Calculated properties

Sr<sub>3</sub>Sn<sub>2</sub>O<sub>7</sub> (Cmmm, No. 65) was studied in AM05, where its CBM effective mass equals 0.28 m₀.